DFT results

Within r2SCAN meta-GGA, NaCaBO3 (space group C2/m) (remark: without LO-TO splitting) is found to have a highest-frequency Γ mode without LO–TO splitting of 1253 1/cm.
cubic Li$_2$MgIn (space group F$\bar{4}$3m, cubic) was studied in r2SCAN meta-GGA, where its energy width ΔE of the transparent range above the lowest plasmon resonance equals 0.21 eV, its width of the spectral range with hyperbolic behavior equals 0.00 eV, its metric chroma (C*) equals 21, its perceptual lightness L* equals 77, its a* value equals -11 and its b* equals -18.
cubic BaSn$_2$S$_5$ (space group Fd$\bar{3}$m, cubic) was studied in r2SCAN+rVV10, where its formation enthalpy equals -1.0 eV atom⁻¹.
rhombohedral Y$_3$H$_2$S$_2$ (space group R$\bar{3}$m, rhombohedral) was studied in r2SCAN meta-GGA, where its electrical resistivity of a square nanowire 8 nm wide at 300 K (r2SCAN) equals 31.6 μΩ cm.
cubic Ra$_2$SmTaO$_6$ (space group Fm$\bar{3}$m, cubic) was studied in r2SCAN meta-GGA (remark: 4f moments left out), where its net spin moment equals 0.0 Bohr magnetons per atom.
hexagonal KBaSb (space group P6$_3$/mmc, hexagonal) was studied in r2SCAN+rVV10, averaged at 300 K, where its ⟨m$_h$*⟩ equals 0.23 m_e.
monoclinic Ba$_3$N$_4$ (space group C2, monoclinic) was studied in r2SCAN+rVV10, where its energy width ΔE of the transparent range above the lowest plasmon resonance equals 0.00 eV, its width of the spectral range with hyperbolic behavior equals 1.44 eV, its metric chroma (C*) equals 16, its perceptual lightness L* equals 71, its a* value equals 0.00 and its b* equals 16.
Within r2SCAN meta-GGA, ScZn2KTe4 (space group C2/m) is found to have a volume per atom of 32 Å³/atom.
Within r2SCAN meta-GGA, tetragonal MgBeS$_2$ (space group I$\bar{4}$2d, tetragonal) is found to have a volume per atom of 18 Å³/atom.
Rb2CuPdCl5 (space group P4/mmm) was studied in a calculation of effective masses (r2SCAN on HSE06's structure, without spin-orbit coupling), where its larger of the electron and hole density-of-states effective masses (r2SCAN) equals 2.24 m_e.
orthorhombic LaI$_5$ (space group P2$_1$2$_1$2, orthorhombic) was studied in r2SCAN+rVV10 (remark: or more), where its m*$_e$ along the heaviest axis equals 50 m_e.
Within r2SCAN, of the electrons alone, at long wavelengths, cubic Cs$_2$TlBiF$_6$ (space group Fm$\bar{3}$m, cubic) is found to have an optical refractive index of 1.660 and a Δn of 0.000.